Simulation summary

Q: What does RPBE on rescaled rev-vdW-DF2 geometries give for O in place of one Al atom 5.4 Å below the Al-terminated Al3Ti(110) surface (O relaxes off the site) (remark: the same calculation in rev-vdW-DF2 missed its lab check on pure metals)?
A: The formation energy of substitutional O on the Al site relative to H$_{2}$O(g) − H$_{2}$(g) and Al(s) is 1.89 eV.

Task: estimate the scalar-relativistic r²SCAN result for an isolated neutral Ga–Ba atom pair (putative electronic ground state).
Answer: energy of the second-lowest electron configuration found relative to the lowest at r = 2 Å 0.43 eV, energy of the second-lowest electron configuration found relative to the lowest at r = 2.2 Å 0.07 eV, energy of the second-lowest electron configuration found relative to the lowest at r = 2.4 Å 0.37 eV and energy of the second-lowest electron configuration found relative to the lowest at r = 2.6 Å 0.73 eV

Q: What does LAK on r²SCAN geometries give for an O atom (bonded to 1 In, 1 Ga and 1 Zn at 1.80 to 2.06 Å) in amorphous InGaZnO_x (In/Ga/Zn molar ratio 1/3/6) (defect-free, melt-quenched sample 3) (remark: such values missed their lab check; a learned potential made the glass)?
A: The C_Q(¹⁷O) is 3.90 MHz.

Task: estimate the r2SCAN result for an O atom (bonded to 3 In; 3.14 Å from the defect) at an O vacancy (charge 0; the missing O was bonded to 3 Ga; nearest metals Ga at 1.5 Å, Ga at 1.7 Å, Ga at 2.5 Å, In at 3.0 Å and Ga at 3.3 Å) in amorphous indium-gallium oxide (1:1 In:Ga) (remark: such values missed their lab check; a learned potential made the glass).
Answer: C_Q(¹⁷O) 4.12 MHz and EFG asymmetry parameter η 0.35

Task: estimate the optB88-vdW//rev-vdW-DF2 result for an adlayer of Cp on Sc/Si-terminated ScSi(010) (axes c < a < b) (1.6 nm² of surface per periodic cell) (remark: not checked against measurements; at best metastable in rev-vdW-DF2; a forced packing, past saturation; lies above a mixture of thinner and denser layers in rev-vdW-DF2).
Answer: average formation energy per adsorbate at a coverage of 6.3 nm⁻², relative to gas-phase CH$_{4}$ and H$_{2}$ 5.81 eV

Task: estimate the HSE06 ΔSCF on r²SCAN+rVV10 geometries result for a surface Al atom (bonded to 3 O, and to Cl of the adsorbate; 0.6 Å above the adsorbate-free surface's top heavy atom; one of 3 alike) beside reacted PCl3 (split into P (on O) and 3 × Cl (on Al)) on bare α-Al2O3(0001) (coverage 0.73 per nm²) (remark: its lab check passed, but had no case like this; other products may be lower).
Answer: XPS chemical shift of Al 2p3/2 from the substrate component 0.16 eV

Task: estimate the rev-vdW-DF2 result for an adlayer of CoCp on Co/Si-terminated CoSi(100) (1.56 nm² cell) (remark: not checked against measurements; a forced packing, past saturation).
Answer: average formation energy per adsorbate at a coverage of 5.1 nm⁻², relative to bulk Co and gas-phase CH$_{4}$ and H$_{2}$ 5.91 eV

Task: estimate the PBEsol result for a single Pd adatom on 1 ML pseudomorphic Pd/W(110) (remark: the same calculation in r2SCAN+rVV10 missed its lab check on metal adatoms; the added element's arrangement is assumed).
Answer: atomic adsorption energy with respect to the isolated atom (negative means binding) -3.394 eV

Q: What does transition-state theory on ωB97M-V//r²SCAN+rVV10 give for the reaction C7H5O2* + H* → PhCOOH at a full inhibitor layer of benzoic acid (bound by PhCOOH + NH2* → C7H5O2* + NH3; 4.3 per nm²) on amorphous Si$_{3}$N$_{4}$ with 4.3×10¹⁴ cm⁻² NH$_{2}$ and 4.3×10¹⁴ cm⁻² NH (cell footprint 1.16 nm²) (remark: r2SCAN+rVV10 missed its lab check on layers' densities and losses; its edge-sharing tetrahedra may be unusually reactive; one patch of a glass that a learned potential made; other bonds change too; the saddle may be that of another motion; the slab has a lower form)?
A: The log10 of the backward rate constant (s⁻¹) at 250 °C is 12.5.

Task: estimate the HSE06 on r²SCAN geometries result for a Ga atom (neighbours O at 1.86, 1.93, 1.96 and 2.04 Å; nearest metal Zn at 2.90 Å; 1.7 Å from the defect) at an O vacancy (charge +1; the missing O was bonded to 3 In and 1 Ga; nearest metals Ga at 1.7 Å, In at 2.2 Å, In at 2.5 Å, In at 2.9 Å and In at 3.4 Å) in amorphous In-Ga-Zn oxide (In:Ga:Zn = 3:1:1) (remark: not checked against measurements; a learned potential made the glass; this method's Ga and In couplings were 30 to 70% too small in two measured radicals; the isotropic part lacks core polarization; this form is never the stable one in HSE06).
Answer: ⁶⁹Ga isotropic hyperfine coupling constant 760 MHz, principal value of A(⁶⁹Ga) with the smallest magnitude 720 MHz, ⁶⁹Ga hyperfine principal value (intermediate in magnitude) 721 MHz and gallium-69 principal hyperfine parameter A of largest magnitude 838 MHz

Task: estimate the r2SCAN result for GaN (wurtzite), Zn content 16.7% and Si content 16.7% of cation sites (0 GPa, Ga$_{32}$Zn$_{8}$Si$_{8}$N$_{48}$ quasirandom supercell, single configuration, one polar domain) (remark: the same calculation in r2SCAN+rVV10 missed its lab check).
Answer: piezoelectric tensor component d$_{33}$ 2.4 pm/V, piezoelectric tensor component d$_{31}$ -1.3 pm/V, piezoelectric tensor component d$_{15}$ -2.8 pm/V and effective thin-film piezoelectric constant d33,f, clamped in plane, along c 1.72 pm/V

Task: estimate the harmonic transition-state theory on rev-vdW-DF2 result for the reaction RuO2* → RuO* + O* on Ru(0001) precovered with 3.9 O per nm² (1.02 nm² cell) (remark: this method missed its lab check on clean surfaces' barriers; the layer rearranges into a higher form than its reference, and a lower one may exist; any barrier to entering the layer is left out).
Answer: log10 of the probability of reaction per impinging gas molecule at 300 °C, provided the layer does not block it 0.0

Q: What does HSE06 give for an O vacancy with 2 Al substituting for 2 neighboring Hf near the a-HfO$_{2}$/a-InGa$_{3}$Zn$_{2}$O$_{8}$ interface (depth in a-HfO$_{2}$ = 0.2 Å, relative to interface 1) (remark: one site in one model; includes a wider rearrangement of the stack; a lower structure may be missing; a nearby site is lower; a lower state of another sort isn't counted; a hybrid's energy for a metal is a doubtful reference; not checked against measurements)?
A: The passivation reaction energy (negative if exothermic) exchanging atoms with fcc Al and hcp Hf (Fermi level at mid-gap of amorphous InGa3Zn2O8) is 7.32 eV.

Task: estimate the rev-vdW-DF2 result for the reaction RhCp(CO)2* → RhCp(CO)* + CO* on Rh(111) (remark: this method puts whole depositions too far uphill).
Answer: reaction energy with each species adsorbed separately -0.60 eV

Q: What does transition-state theory on r²SCAN-D4//PBE0-D3(BJ) give for the gas-phase reaction SiH3(NsBu2) → SiH(NsBu2) + H2 (remark: not checked against measurements)?
A: The log10 k$_{uni}$ (s⁻¹) in the high-pressure limit at 200 °C is -12.7, the log10 k$_{uni}$ (s⁻¹) in the high-pressure limit at 300 °C is -8.1 and the log10 k$_{uni}$ (s⁻¹) in the high-pressure limit at 400 °C is -4.9.

Task: estimate the PBEsol ΔSCF on r²SCAN+rVV10 geometries result for a C atom (bonded to 3 H and Si; C-Si 1.86 Å; one of 5 alike) of intact adsorbed SiMe3(NHSiMe3) on clean surface of InGaZnO$_{4}$ in the amorphous phase (areal coverage of 0.86 per square nanometer) (remark: its lab check passed, but had no case like this; one small patch, and a learned potential made the glass; a bond of the surface opens).
Answer: carbon 1s ionisation energy referred to the adsorbate-free surface's vacuum level after calibration against a single measured line 289.89 eV

Q: What does RPBE//r²SCAN+rVV10 give for the etch step *HfBr2 + HBr(g) → *HfBr2-Br + H (on 1 O) (HBr splitting its H-Br bond; once the site has reacted with 2 HBr) on bare (001) surface of monoclinic HfO$_{2}$ (simulation cell with a 1.06 nm² cross-section parallel to the surface) (remark: not checked against measurements; other bonds change too; the product isn't quite the equation's; the surface is metastable, as it has a lower form)?
A: The E$_{a}$,rev is 0.93 eV.

Task: estimate the LC-ωPBE-D3(BJ)/SMD//B3LYP-D4 result for aqueous Ge-O scission with HCl as the etching species (GeF$_{3}$-OSiH$_{3}$ cluster for SiGe oxide) (extra explicit H2O: 3, etchant: 1 mol/L, preassociated, mechanism: associative) (remark: this method missed its lab check; in ωB97M-V/SMD it lies below a neighboring minimum, so is no barrier from that side).
Answer: Gibbs free energy of TS3 (H transfer) relative to the separated reactants at 25 °C -37.7 kJ/mol and Gibbs free energy of the fourth transition state (H transfer) relative to the separated reactants at 25 °C -22.1 kJ/mol

Q: What does r²SCAN with spin–orbit coupling + Boltzmann transport with a constant relaxation time give for hexagonal YRh$_{3}$ [P6$_{3}$/mmc] (geometry optimized at the r²SCAN level) (remark: the same calculation in r2SCAN missed its lab check on Hall coefficients for a constant mean free path)?
A: The normal Hall coefficient at 295 K (low field along a, negative for n-type conduction) is -1.31 ×10⁻¹⁰ m³/C, the weak-field ordinary Hall constant at 295 K for a c-axis field (positive if hole-like) is 2.26 ×10⁻¹⁰ m³/C and the low-field ordinary Hall constant at 295 K, averaged over field directions (positive if hole-like) is -0.123 ×10⁻¹⁰ m³/C.

Q: What does B2GP-PLYP-D3(BJ)//ωB97X-D3(BJ) give for the gas-phase dissociation LaCl3(OMe2) → LaCl2(OMe2) + Cl (remark: not checked against measurements)?
A: The ΔE$_{diss}$(0 K) is 5.58 eV.

Task: estimate the TASK result for hcp Re [P6$_{3}$/mmc] (remark: not checked against measurements; the lattice has imaginary phonons at 295 K in one or more functionals).
Answer: spin-summed Fermi surface area 50.7 Å⁻², ⟨v$_{F}$⟩ 7.62 ×10⁵ m/s and density of states at the Fermi level 0.665 states/(eV atom)

Task: estimate the r²SCAN+rVV10 result for wurtzite GaN co-doped with Zn on 2.08% of cation sites and O on 2.08% of anion sites (unstressed, one Ga$_{47}$ZnN$_{47}$O SQS, uniform polarity inversion across the flat-layer hexagonal state) (remark: not checked against measurements).
Answer: energy barrier for polarization reversal 476.6 meV per formula unit and relative energy of the reversed state (initial state = 0, dopants not redistributed) 0.0 meV per formula unit

Task: estimate the DD-r²SCAN result for an interstitial F atom in baddeleyite (ZrO$_{2}$) (M$_{tot}$ = 1 μ_B at q = 0, M$_{tot}$ = 0 μ_B at q = -1, metastable state at q = -1).
Answer: (0/1-) level relative to the valence band maximum 2.12 eV and (0/1-) level's depth below the conduction band minimum 3.89 eV

Q: What does HSE06 give for Sb_Ge in free-standing puckered monolayer GeS (remark: the defect holds the carrier little better than the perfect sheet does; an unsure charge correction; such values missed their lab check)?
A: The (1-/2-) level relative to the valence band maximum is 3.19 eV, the (1-/2-) level's depth below the conduction band minimum is -0.73 eV and the (-1/-2) charge transition level relative to the vacuum level is -2.41 eV.